Relaxed structures from a DFT study of these cases:
- a Si dangling bond (backed by three N) with P in place of the Si near the interface of SiO2 on Si3N4 (model 2)
- a Si dangling bond (backed by three N) near the interface of SiO2 on Si3N4 (model 2)

They can include metastable forms and reference structures, such as a clean host or a free molecule. Learned potentials proposed many of the starting structures, and made any amorphous part.

A periodic cell (H16N81O72PSi93, charge -1, net moment 1 μB), relaxed in r2SCAN:
263
Lattice="11.3 0 0 0 11.3 0 -0.2279 0.9257 25.4412" pbc="T T T"
Si 1.511 0.664 0.133
O 9.861 2.154 0.078
O 3.103 3.39 0.115
O 10.488 9.259 0.107
H 6.318 5.049 0.36
N 7.246 5.197 0.741
H 2.42 9.172 0.677
O 10.685 6.56 0.813
Si 8.712 1.307 0.883
N 2.101 5.827 0.867
H 7.641 9.024 0.932
O 2.903 0.94 0.966
N 0.32 0.161 1.23
H 2.613 6.649 1.171
N 6.983 8.313 1.208
N 7.339 2.366 1.337
Si 0.222 9.709 1.289
Si 3.087 2.482 1.468
N 9.59 4.245 1.545
N 1.825 9.104 1.495
Si 7.317 6.647 1.647
Si 7.885 3.971 1.784
H 5.667 0.453 1.899
N 1.566 3.016 2.211
Si 1.729 4.829 2.216
Si 10.191 5.76 2.164
Si 6.007 1.802 2.39
N 9.217 0.868 2.488
N 4.484 2.745 2.475
N 5.849 6.685 2.492
Si 5.874 8.373 2.529
N 8.737 6.531 2.739
Si 10.798 0.208 2.763
N 10.789 9.783 2.822
N 4.314 8.928 2.917
N 0.365 5.57 3.041
Si 2.674 9.321 3.003
H 5.363 6.047 3.092
H 10.128 9.143 3.232
H 2.588 0.385 3.298
N 7.489 4.284 3.478
N 2.76 4.9 3.578
N 2.81 10.861 3.827
Si 1.098 2.468 3.889
Si 3.791 3.534 3.932
Si 8.461 1.266 3.989
N 6.791 1.767 3.961
N 0.274 0.958 4.099
N 6.473 8.956 4.09
Si 8.174 5.695 4.166
N 1.955 8.275 4.171
H 0.993 8.576 4.32
Si 1.214 5.094 4.495
N 2.659 2.42 4.591
Si 4.812 8.818 4.597
Si 6.71 3.365 4.721
N 0.345 3.653 4.908
N 9.185 2.48 5.036
N 5.048 3.78 5.062
N 8.859 11.295 5.149
N 9.57 5.486 5.204
N 7.016 6.452 5.197
N 4.256 7.227 5.173
Si 7.317 8.154 5.328
Si 2.596 7.426 5.497
N 9 8.263 5.527
Si 3.34 11.153 5.461
Si 10.075 3.866 5.636
Si 0.414 0.29 5.777
N 1.768 5.921 5.814
N 4.251 9.797 5.853
Si 9.461 9.876 5.933
N 11.205 9.921 5.904
Si 5.539 6.726 6.137
N 4.268 1.123 6.215
Si 2.833 2.044 6.246
N 1.965 0.516 6.341
Si 9.21 1.294 6.27
N 7.351 3.835 6.264
Si 9.567 6.806 6.393
N 6.249 8.249 6.699
Si 4.848 3.881 6.824
N 10.763 1.193 6.906
N 2.078 8.044 7.051
Si 0.533 8.827 7.124
N 3.177 3.489 7.158
N 11.024 7.231 7.154
Si 5.325 9.596 7.231
N 5.454 5.485 7.294
Si 1.276 6.47 7.34
N 10.163 3.839 7.447
Si 7.202 5.202 7.375
N 8.808 10.112 7.489
N 6.131 11.08 7.491
N 8.192 1.482 7.6
Si 5.02 1.08 7.74
Si 7.287 2.881 7.732
N 8.571 6.206 7.658
N 5.617 2.668 7.823
Si 7.693 11.215 8.115
Si 10.822 2.384 8.156
H 9.033 9.399 8.179
N 1.127 2.635 8.636
Si 2.36 3.786 8.627
Si 9.254 4.874 8.623
N 0.17 9.542 8.595
H -0.077 10.522 8.592
N 1.837 5.481 8.674
N 4.613 9.373 8.728
N 7.684 4.168 8.752
H 4.176 8.463 8.942
N 4.273 0.797 9.307
H 7.698 11.212 9.543
N 10.353 1.9 9.837
Si 4.51 10.512 9.978
N 3.213 3.406 10.148
N 9.987 5.288 10.092
Si 2.269 6.388 10.073
N 3.762 7.254 10.057
Si 0.099 8.794 10.124
Si 0.711 2.165 10.259
H 4.644 6.826 10.31
P 8.305 8.865 10.324
N 1.431 7.819 10.405
N 9.827 8.081 10.492
Si 3.564 1.751 10.551
N 1.93 1.138 10.826
N 3.09 10.062 10.943
Si 2.958 8.384 11.123
N 0.697 3.567 11.219
Si 9.511 6.561 11.202
N 0.241 10.12 11.155
N 5.768 10.662 11.172
N 7.858 1.486 11.306
N 8.612 10.205 11.329
Si 9.505 1.941 11.42
Si 2.283 3.975 11.53
Si 10.666 4.539 11.533
H 7.244 2.255 11.559
N 2.308 5.619 11.605
Si 1.704 10.93 11.567
O 8.004 6.326 11.808
Si 7.318 11.231 11.774
Si 10.125 10.49 12.023
N 4.412 1.565 12.132
N 9.549 3.463 12.231
N 10.424 0.875 12.406
O 4.698 5.29 12.431
N 10.698 6.062 12.387
Si 5.137 11.328 12.626
N 3.346 7.844 12.694
Si 3.351 6.159 12.847
O 2.654 3.348 12.963
O 7.063 3.825 13.017
N 1.54 11.141 13.315
H 3.715 8.487 13.379
N 6.678 11.322 13.415
Si 3.893 2.494 13.517
Si 5.761 4.662 13.49
Si 7.743 6.639 13.472
O 4.083 10.494 13.506
Si 8.608 3.889 13.593
N 7.926 8.243 13.615
N 10.258 10.056 13.66
Si -0.096 11.479 13.818
O 6.34 6.028 14.126
Si 10.404 6.276 14.122
N 8.886 5.467 14.212
O 4.92 3.501 14.273
Si 2.884 11.229 14.327
O 2.936 5.753 14.363
Si 9.14 8.983 14.415
O 3.388 1.448 14.633
O 8.828 2.769 14.769
O 10.231 7.752 14.807
O 0.349 5.619 14.944
Si 7.001 10.989 15.093
O 0.02 0.828 15.271
O 8.343 10.108 15.422
Si 1.845 5.54 15.534
O 5.664 10.292 15.745
O 2.908 10.497 15.765
O 7.105 1.133 15.896
Si 8.28 2.204 16.187
O 1.955 4.05 16.17
Si 4.295 10.116 16.56
O 2.182 6.65 16.677
Si 10.946 0.859 16.844
O 9.413 1.342 16.992
O 4.077 8.569 16.953
O 7.818 3.512 17.072
O 3.052 1.993 17.339
O 0.484 2.099 17.44
Si 1.809 3.012 17.389
O 9.006 5.971 17.426
O 0.06 10.717 17.518
O 10.665 8.093 17.566
Si 2.959 7.655 17.677
Si 7.891 4.882 17.941
O 4.353 11.04 17.891
O 6.399 5.555 18.068
Si 10.109 6.764 18.318
O 1.803 8.671 18.324
Si 0.254 9.271 18.26
Si 3.776 1.115 18.468
O 0.1 5.857 18.741
O 3.922 6.75 18.675
O 1.804 3.836 18.782
O 4.964 2.045 19.056
Si 5.252 5.939 19.172
O 8.463 4.555 19.425
O 2.727 0.799 19.687
Si 0.844 4.759 19.683
O 9.42 7.277 19.708
O 4.7 4.562 19.838
O 10.879 9.46 19.756
O 8.776 2.103 20.104
Si 4.955 3.057 20.317
O 10.926 3.852 20.31
Si 9.32 3.635 20.425
O 6.013 6.744 20.375
Si 9.88 8.512 20.644
O 1.886 5.424 20.741
O 6.436 11.744 20.785
Si 7.482 1.675 20.986
O 6.429 2.936 21.002
Si 2.943 1.145 21.256
O 3.739 2.584 21.319
O 8.528 9.183 21.254
O 8.909 3.999 21.942
O 10.765 7.967 21.891
O 3.972 11.342 21.881
O 1.523 1.117 22.046
Si 2.66 6.033 22.047
Si 5.912 6.504 21.982
O 2.098 7.547 22.147
Si 5.563 11.319 22.124
O 4.284 6.256 22.2
O 8.167 1.309 22.421
O 6.097 9.85 22.408
Si 7.522 9.104 22.542
O 1.127 9.932 22.549
O 6.632 5.193 22.569
O 6.882 7.614 22.719
Si 0.823 8.361 22.672
Si 0.794 11.404 23.107
Si 7.921 4.432 23.15
O 2.141 5.054 23.229
O 5.875 0.941 23.447
O 10.482 11.541 23.364
Si 7.34 1.575 23.791
O 8.383 9.818 23.751
O 7.248 3.172 23.933
O 8.883 5.203 24.2
O 0.627 8.013 24.225
Si 9.353 10.961 24.435
O 1.032 2.84 24.548
Si 1.559 4.386 24.572
O 1.507 11.622 24.559
N 0.152 5.281 25.054
N 8.251 12.21 25.112
Si 9.862 4.686 25.412
Si 0.441 6.959 25.405

A periodic cell (H16N81O72PSi93, charge -1, net moment 1 μB), relaxed in r2SCAN:
263
Lattice="11.3 0 0 0 11.3 0 -0.2279 0.9257 25.4412" pbc="T T T"
Si 1.519 0.66 0.124
O 9.864 2.147 0.092
O 3.103 3.382 0.117
O 10.501 9.254 0.112
H 6.312 5.044 0.381
H 2.441 9.215 0.674
N 7.243 5.196 0.754
O 10.691 6.555 0.802
O 2.912 0.936 0.946
Si 8.715 1.302 0.903
N 2.109 5.826 0.854
H 7.662 9.026 0.934
N 0.326 0.164 1.226
H 2.609 6.655 1.159
N 6.997 8.322 1.207
Si 0.239 9.71 1.29
N 7.347 2.364 1.352
Si 3.094 2.468 1.474
N 9.595 4.244 1.549
N 1.849 9.121 1.491
Si 7.32 6.652 1.65
Si 7.89 3.971 1.794
H 5.681 0.447 1.92
N 1.576 3.016 2.213
Si 1.743 4.831 2.207
Si 10.2 5.762 2.16
Si 6.014 1.799 2.408
N 9.221 0.865 2.511
N 4.494 2.744 2.48
N 5.852 6.705 2.496
Si 5.896 8.395 2.536
N 8.746 6.535 2.734
Si 10.806 0.212 2.76
N 10.811 9.788 2.825
N 4.347 8.976 2.936
N 0.378 5.574 3.031
Si 2.7 9.333 3.003
H 5.365 6.074 3.103
H 10.163 9.146 3.254
N 7.503 4.287 3.489
H 2.153 0.264 3.551
N 2.776 4.908 3.566
N 2.826 10.873 3.833
Si 1.112 2.488 3.892
Si 3.808 3.545 3.936
Si 8.467 1.261 4.019
N 6.801 1.771 3.978
N 0.301 0.963 4.093
N 1.978 8.233 4.122
N 6.509 8.971 4.092
Si 8.184 5.705 4.166
H 1.002 8.494 4.249
Si 1.227 5.101 4.486
N 2.668 2.45 4.606
Si 4.852 8.843 4.611
Si 6.729 3.37 4.735
N 0.345 3.665 4.903
N 9.192 2.472 5.068
N 5.069 3.797 5.066
N 9.582 5.492 5.195
N 7.035 6.468 5.202
N 4.29 7.25 5.172
N 8.85 11.293 5.191
Si 7.345 8.168 5.332
Si 2.624 7.421 5.466
N 9.027 8.271 5.515
Si 3.372 11.174 5.462
Si 10.08 3.876 5.644
Si 0.429 0.302 5.787
N 1.803 5.916 5.802
N 4.307 9.837 5.857
N 11.22 9.937 5.89
Si 9.477 9.875 5.957
Si 5.565 6.75 6.148
N 4.293 1.148 6.221
N 1.987 0.533 6.332
Si 9.212 1.289 6.311
Si 2.855 2.066 6.256
N 7.379 3.839 6.28
Si 9.589 6.814 6.378
N 6.276 8.277 6.708
Si 4.877 3.903 6.83
N 10.78 1.203 6.913
N 2.108 8.059 7.01
N 11.055 7.23 7.12
Si 0.562 8.829 7.086
N 3.21 3.512 7.165
Si 5.364 9.639 7.247
N 5.483 5.505 7.3
Si 1.31 6.489 7.318
Si 7.228 5.215 7.381
N 10.176 3.869 7.452
N 8.828 10.07 7.526
N 6.172 11.126 7.538
N 8.589 6.232 7.647
Si 5.043 1.122 7.746
N 8.23 1.477 7.682
N 5.653 2.701 7.836
Si 7.327 2.893 7.761
Si 10.837 2.41 8.148
H 9.174 9.424 8.229
Si 7.738 11.187 8.187
N 1.143 2.687 8.61
Si 2.375 3.839 8.615
Si 9.282 4.933 8.635
N 0.18 9.514 8.553
H -0.046 10.498 8.574
N 1.884 5.533 8.659
N 4.642 9.444 8.746
N 7.722 4.195 8.77
H 4.221 8.528 8.968
N 4.219 0.885 9.28
H 7.812 10.914 9.597
N 10.379 1.929 9.816
Si 2.347 6.447 10.045
Si 4.472 10.615 9.968
N 10.017 5.427 10.092
N 3.85 7.298 10.059
Si 0.169 8.822 10.114
Si 0.718 2.239 10.233
N 3.193 3.488 10.154
H 4.735 6.883 10.318
N 1.53 7.882 10.353
Si 3.528 1.838 10.543
N 1.915 1.217 10.832
N 9.973 8.315 10.814
N 3.077 10.132 10.921
N 0.236 10.217 11.046
N 7.847 1.521 11.122
H 7.238 2.328 11.075
Si 3.018 8.449 11.099
N 0.668 3.648 11.18
Si 9.584 6.722 11.217
N 5.679 10.896 11.172
Si 9.508 1.853 11.377
Si 2.24 4.063 11.524
Si 10.607 4.571 11.53
Si 1.659 10.986 11.517
N 2.325 5.701 11.589
N 8.233 10.072 11.712
O 8.072 6.207 11.784
Si 9.973 9.971 11.813
Si 7.232 11.409 11.814
P 7.181 8.749 12.018
N 4.316 1.711 12.148
N 9.553 3.397 12.205
N 10.144 0.633 12.349
N 10.681 6.059 12.449
O 4.695 5.299 12.458
Si 5.033 11.498 12.629
N 3.419 7.906 12.669
Si 3.365 6.223 12.833
O 2.556 3.483 12.994
O 7.027 3.771 13.045
N 1.444 11.131 13.259
Si 7.787 6.395 13.422
N 7.96 8.092 13.427
H 3.714 8.554 13.382
N 6.549 11.573 13.445
Si 3.754 2.576 13.543
Si 5.722 4.614 13.511
N 10.332 9.712 13.499
O 4.007 10.61 13.489
Si 8.596 3.75 13.571
Si 11.04 11.27 13.634
O 6.362 5.98 14.128
N 8.89 5.322 14.232
Si 10.377 6.198 14.166
O 4.838 3.516 14.322
Si 2.759 11.274 14.297
O 2.923 5.868 14.357
Si 9.127 8.926 14.359
O 3.191 1.517 14.618
O 8.806 2.657 14.763
O 9.954 7.607 14.927
O 0.343 5.652 15.017
Si 6.915 11.056 15.048
O 11.04 11.83 15.149
O 8.231 10.055 15.207
Si 1.869 5.58 15.539
O 5.608 10.301 15.687
O 2.844 10.53 15.736
O 7.124 1.08 15.999
O 2.047 4.079 16.12
Si 8.302 2.166 16.225
Si 4.237 10.139 16.514
Si 10.937 0.772 16.728
O 2.178 6.657 16.713
O 4.041 8.589 16.914
O 9.452 1.346 17.043
O 0.589 2.014 17.102
O 7.843 3.502 17.066
O 3.139 2.046 17.341
Si 1.844 2.991 17.287
O 9.014 5.96 17.427
O 0.077 10.696 17.515
O 10.685 8.08 17.572
Si 2.966 7.669 17.692
Si 7.9 4.87 17.941
O 4.338 11.042 17.855
O 6.408 5.546 18.052
Si 10.109 6.76 18.325
Si 0.263 9.264 18.274
O 1.814 8.673 18.359
Si 3.8 1.119 18.465
O 1.687 3.756 18.705
O 3.956 6.772 18.67
O 0.088 5.851 18.765
O 5.005 2.007 19.083
Si 5.266 5.926 19.165
O 8.454 4.546 19.43
O 2.735 0.801 19.671
Si 0.824 4.714 19.663
O 9.4 7.286 19.699
O 4.702 4.54 19.802
O 10.867 9.459 19.76
O 8.758 2.096 20.118
Si 4.959 3.046 20.322
O 10.907 3.833 20.322
Si 9.302 3.626 20.439
O 6.033 6.708 20.376
Si 9.859 8.516 20.644
O 1.911 5.34 20.703
O 6.439 11.73 20.809
Si 7.474 1.668 21.01
O 6.42 2.93 21.032
Si 2.938 1.141 21.244
O 3.726 2.586 21.307
O 8.506 9.187 21.253
O 10.736 7.969 21.894
O 3.969 11.346 21.882
O 1.515 1.098 22.029
O 8.888 3.999 21.951
Si 2.647 5.996 22.015
Si 5.905 6.488 21.984
O 2.056 7.502 22.082
Si 5.557 11.313 22.144
O 4.271 6.244 22.172
O 8.166 1.306 22.442
O 6.082 9.842 22.433
O 1.136 9.911 22.541
O 6.612 5.184 22.601
Si 7.511 9.099 22.551
O 6.873 7.606 22.713
Si 0.814 8.34 22.652
Si 0.795 11.384 23.098
Si 7.909 4.425 23.171
O 2.136 5.039 23.217
O 10.482 11.517 23.357
O 5.872 0.934 23.466
Si 7.338 1.567 23.813
O 8.382 9.808 23.757
O 7.243 3.163 23.954
O 8.881 5.194 24.211
O 0.641 7.988 24.204
Si 9.357 10.95 24.441
O 1.032 2.832 24.536
O 1.507 11.614 24.549
Si 1.563 4.376 24.569
N 0.155 5.27 25.052
N 8.257 12.201 25.128
Si 9.867 4.679 25.419
Si 0.447 6.948 25.396

A periodic cell (H16N81O72PSi93, charge +1, net moment 1 μB), relaxed in r2SCAN:
263
Lattice="11.3 0 0 0 11.3 0 -0.2279 0.9257 25.4412" pbc="T T T"
Si 1.522 0.648 0.141
O 9.871 2.129 0.102
O 3.114 3.382 0.122
O 10.486 9.248 0.119
H 6.326 5.015 0.353
H 2.427 9.148 0.679
N 7.246 5.168 0.752
O 10.682 6.544 0.822
Si 8.716 1.278 0.893
N 2.101 5.821 0.863
H 7.63 9.001 0.918
O 2.914 0.923 0.977
N 0.334 0.143 1.244
H 2.616 6.644 1.161
N 6.985 8.288 1.218
Si 0.229 9.69 1.292
N 7.348 2.338 1.352
Si 3.1 2.466 1.466
N 1.832 9.082 1.498
N 9.596 4.221 1.561
Si 7.319 6.621 1.647
Si 7.892 3.943 1.788
H 5.668 0.424 1.914
N 1.58 2.999 2.216
Si 1.737 4.817 2.208
Si 10.195 5.74 2.168
Si 6.014 1.774 2.395
N 9.218 0.828 2.507
N 4.496 2.726 2.483
N 5.868 6.659 2.521
Si 5.878 8.345 2.533
N 8.738 6.509 2.747
Si 10.808 0.18 2.767
N 10.806 9.754 2.837
N 4.317 8.9 2.924
N 0.374 5.553 3.046
Si 2.677 9.303 3.001
H 5.345 6.006 3.07
H 10.102 9.129 3.197
H 2.716 0.367 3.252
N 7.495 4.252 3.49
N 2.77 4.886 3.58
N 2.819 10.848 3.825
Si 1.113 2.442 3.879
Si 3.802 3.519 3.928
Si 8.459 1.225 4.002
N 6.794 1.733 3.976
N 0.277 0.936 4.112
N 6.472 8.925 4.107
Si 8.169 5.671 4.16
N 1.959 8.276 4.188
H 0.985 8.551 4.303
Si 1.226 5.077 4.487
N 2.672 2.401 4.592
Si 4.809 8.798 4.597
Si 6.716 3.332 4.721
N 0.36 3.629 4.905
N 9.189 2.441 5.059
N 5.057 3.76 5.071
N 9.57 5.456 5.203
N 7.024 6.413 5.235
N 4.253 7.213 5.199
N 8.844 11.262 5.197
Si 7.315 8.123 5.338
Si 2.592 7.419 5.505
N 8.999 8.235 5.531
Si 3.348 11.137 5.455
Si 10.089 3.837 5.603
Si 0.426 0.267 5.772
N 1.759 5.913 5.815
N 4.258 9.781 5.861
N 11.2 9.903 5.933
Si 9.457 9.839 5.952
N 4.282 1.106 6.216
Si 2.846 2.029 6.238
Si 5.536 6.704 6.154
Si 9.212 1.266 6.295
N 7.355 3.791 6.28
N 1.976 0.5 6.35
Si 9.571 6.779 6.375
N 6.259 8.223 6.727
Si 4.869 3.861 6.824
N 10.77 1.15 6.929
N 2.068 8.032 7.077
Si 0.525 8.809 7.137
N 3.194 3.477 7.16
N 11.011 7.217 7.173
Si 5.327 9.572 7.226
N 5.464 5.46 7.316
Si 1.263 6.46 7.33
N 10.187 3.811 7.423
Si 7.213 5.179 7.354
N 8.798 10.019 7.535
N 6.138 11.053 7.526
Si 5.037 1.066 7.727
N 8.21 1.433 7.661
Si 7.301 2.847 7.749
N 8.588 6.18 7.659
N 5.629 2.649 7.846
Si 10.85 2.369 8.127
Si 7.704 11.155 8.139
H 8.99 9.257 8.172
H 11.06 10.485 8.537
N 1.139 2.65 8.641
Si 2.376 3.801 8.609
Si 9.282 4.834 8.559
N 0.13 9.545 8.614
N 1.817 5.482 8.68
N 4.609 9.351 8.734
N 7.721 4.14 8.762
H 4.113 8.472 8.921
N 4.28 0.794 9.305
H 7.721 10.974 9.567
N 10.376 1.898 9.838
N 10.099 5.271 10.013
Si 4.498 10.509 9.953
N 3.23 3.432 10.146
Si 2.197 6.401 10.074
N 3.68 7.274 10.085
Si 0.737 2.167 10.241
Si 0.068 8.876 10.152
H 4.565 6.836 10.3
N 1.342 7.835 10.435
Si 3.589 1.776 10.525
N 9.727 8.151 10.669
N 1.961 1.158 10.812
N 3.085 10.069 10.949
Si 9.605 6.492 11.066
Si 2.891 8.401 11.138
N 7.869 1.544 11.246
N 0.242 10.194 11.185
N 5.769 10.669 11.166
H 7.24 2.338 11.322
N 0.718 3.52 11.266
Si 9.518 2.006 11.371
Si 2.304 3.975 11.528
Si 10.719 4.521 11.511
P 8.375 8.714 11.474
N 8.633 10.317 11.499
N 2.23 5.623 11.609
O 8.017 6.343 11.598
Si 1.742 10.979 11.575
Si 7.271 11.348 11.754
N 4.437 1.597 12.115
Si 10.198 10.671 12.072
N 9.515 3.525 12.174
N 10.699 6.063 12.346
O 4.628 5.39 12.424
N 10.443 1.013 12.453
Si 5.099 11.344 12.606
N 3.212 7.875 12.728
O 7.039 3.979 12.929
Si 3.24 6.191 12.863
O 2.697 3.375 12.967
N 8.234 8.274 13.089
Si 7.801 6.569 13.256
N 1.574 11.25 13.316
Si 5.725 4.783 13.435
H 3.543 8.515 13.433
N 6.641 11.37 13.395
Si 3.95 2.539 13.51
Si 8.568 3.898 13.535
O 4.065 10.502 13.494
N 10.335 10.184 13.71
O 6.363 6.231 13.933
Si -0.019 11.637 13.859
N 8.865 5.508 14.114
Si 10.408 6.281 14.072
O 4.963 3.594 14.247
Si 9.226 9.095 14.335
Si 2.915 11.288 14.344
O 2.884 5.75 14.378
O 3.5 1.481 14.636
O 8.751 2.801 14.716
O 10.074 7.757 14.739
O 0.318 5.696 14.948
Si 6.913 11.007 15.063
O 0.11 0.957 15.309
O 8.161 9.92 15.261
Si 1.813 5.546 15.576
O 5.602 10.314 15.72
O 2.878 10.542 15.763
O 7.134 1.104 15.88
Si 8.275 2.222 16.174
O 1.857 4.044 16.173
Si 4.246 10.136 16.581
O 2.172 6.649 16.698
Si 10.972 0.892 16.883
O 9.419 1.333 16.915
O 4.041 8.581 16.923
O 7.826 3.524 17.047
O 3.012 1.999 17.334
Si 1.783 3.032 17.436
O 9.013 5.969 17.4
O 0.449 2.126 17.547
O 10.671 8.09 17.529
O 0.052 10.714 17.473
Si 2.956 7.661 17.7
O 4.331 11.063 17.892
Si 7.9 4.889 17.955
O 6.408 5.557 18.068
Si 10.109 6.768 18.312
O 1.798 8.684 18.319
Si 0.245 9.272 18.252
Si 3.752 1.141 18.482
O 0.1 5.868 18.74
O 3.943 6.77 18.668
O 1.827 3.885 18.796
O 4.948 2.07 19.039
Si 5.263 5.943 19.189
O 8.493 4.553 19.416
O 2.707 0.821 19.692
Si 0.848 4.788 19.711
O 9.404 7.297 19.678
O 10.856 9.474 19.726
O 4.694 4.568 19.829
O 8.782 2.107 20.101
Si 4.955 3.065 20.321
O 10.939 3.863 20.317
Si 9.333 3.632 20.439
O 6.028 6.739 20.385
Si 9.877 8.514 20.638
O 1.887 5.461 20.754
O 6.433 11.756 20.775
Si 7.485 1.68 20.988
O 6.437 2.947 20.983
Si 2.94 1.15 21.27
O 3.743 2.587 21.32
O 8.536 9.181 21.26
O 10.796 7.949 21.845
O 8.911 4 21.946
O 3.975 11.34 21.866
Si 5.923 6.501 21.999
O 1.524 1.118 22.06
Si 2.671 6.042 22.073
Si 5.566 11.316 22.117
O 4.297 6.25 22.206
O 2.123 7.557 22.184
O 8.168 1.311 22.42
O 6.104 9.847 22.389
Si 7.525 9.102 22.548
O 1.113 9.93 22.547
O 6.642 5.189 22.58
O 6.891 7.612 22.73
Si 0.825 8.357 22.674
Si 0.792 11.399 23.117
Si 7.927 4.424 23.165
O 2.146 5.045 23.236
O 5.877 0.935 23.442
O 10.482 11.541 23.378
Si 7.34 1.566 23.795
O 8.384 9.812 23.756
O 7.253 3.163 23.943
O 8.894 5.182 24.216
O 0.589 7.998 24.218
Si 9.355 10.951 24.443
O 1.044 2.826 24.559
Si 1.567 4.374 24.579
O 1.51 11.604 24.569
N 0.16 5.262 25.07
N 8.248 12.195 25.118
Si 9.873 4.661 25.426
Si 0.435 6.946 25.404
